First-principles data

According to strained cells' levels (r2SCAN, without spin-orbit coupling), MgSb4Se7 [P-3m1, no. 164] (temperature: 900, bands: hse06, carriers: holes, doping: 19) has a DP constant for holes of 6.3 eV.
At the strained cells' levels (r2SCAN, without spin-orbit coupling) level, Ga2SiS [I-42d, no. 122] shows a DP constant for holes of 1.2 eV.
At the strained cells' levels (r2SCAN, without spin-orbit coupling) level, MgBeSi2As4 [I-4] shows a DP constant for holes of 1.8 eV.
At the strained cells' levels (r2SCAN, without spin-orbit coupling) level, CuGaSeS [I212121, no. 24] shows a DP constant for holes of 1.8 eV.
At the strained cells' levels (r2SCAN, without spin-orbit coupling) level, AgCuCdSiTe4 [I-4, no. 82] shows a DP constant for holes of 2.3 eV.
At the strained cells' levels (r2SCAN, without spin-orbit coupling) level, AgZnGaS3 [C2221] (temperature: 600, bands: hse06, carriers: holes, doping: 19) shows a DP constant for holes of 1.9 eV.
According to strained cells' levels (r2SCAN, without spin-orbit coupling), AgZn2AlTe4 [I-42m] has a DP constant for holes of 2.0 eV.
At the strained cells' levels (r2SCAN, without spin-orbit coupling) level, MgCdSeS [P3m1] shows a DP constant for holes of 2.1 eV.
At the strained cells' levels (r2SCAN, without spin-orbit coupling) level, LiMg2GaSe4 [Pmn21] (temperature: 900, bands: hse06, carriers: holes, doping: 19) shows a DP constant for holes of 1.9 eV.
At the strained cells' levels (r2SCAN, without spin-orbit coupling) level, antifluorite magnesium germanide [Fm-3m, no. 225] shows a DP constant for holes of 2.5 eV.
At the strained cells' levels (r2SCAN, without spin-orbit coupling) level, cubic BaZrO3 [Pm-3m] shows a DP constant for holes of 3.1 eV.
At the strained cells' levels (r2SCAN, without spin-orbit coupling) level, Ag2Ga2Te3S [C2] (temperature: 600, bands: hse06, carriers: holes, doping: 19) shows a DP constant for holes of 1.9 eV.
At the strained cells' levels (r2SCAN, without spin-orbit coupling) level, antiperovskite Mg3AsN [Pm-3m] shows a DP constant for holes of 1.9 eV.
According to strained cells' levels (r2SCAN, without spin-orbit coupling), orthorhombic silver indium sulfide has a DP constant for holes of 2.7 eV.
According to strained cells' levels (r2SCAN, without spin-orbit coupling), BiSiTe3 [P-31m] has a DP constant for holes of 3.7 eV.
At the strained cells' levels (r2SCAN, without spin-orbit coupling) level, chalcopyrite ZnSiAs2 [I-42d] shows a DP constant for holes of 1.6 eV.